Computed values

Formula, Symmetry, Case, Functional, Remark, Result, experiment
GeSi2N4, P2_1/m, -, PET-OMat-S (machine-learned potential), -, mean atomic volume 11.3 A^3/atom, -
ZnCr2O4, I4_1/amd, +0.75% biaxial strain in the (001) plane, DFT (LDA), -, hole effective mass mh* harmonically averaged over directions 2.268 m_0; maximum site-projected spin moment 2.562 μ_B, -
rutile SnO2, P4_2/mnm, -, PBE+D3(BJ), -, calculated Eg 0.79 eV, "band gap 3.6 eV (rutile, direct, low temperature)"
Hg2Ta2O7, Fd-3m, -, DFT-PBE, -, effective mass of electrons 0.22 m_0, -
SnSi7C8, R3m, +1% biaxial strain in the (0001) plane, GFN1-xTB (tight binding), -, calculated Eg 1.85 eV, -
Hf3ZrO8, P-4m2, "+2% biaxial strain in the (100) plane, other dimensions held", PET-MAD-S 1.6 (machine-learned potential), -, E_strained − E_unstrained 11.19 meV/atom; mean in-plane stress σ∥ (positive = tensile) 7.422 GPa, -
CuZn2I6, -, "two-dimensional crystal, on the lattice of CuNi2I6", DFT-PBE, doubtful, net spin moment 0.07 μ_B/atom, -
ThSbTe, P4/nmm, +1.5% biaxial strain in the (001) plane, DFT-r2SCAN, -, mean atomic volume 30.8 A^3/atom, -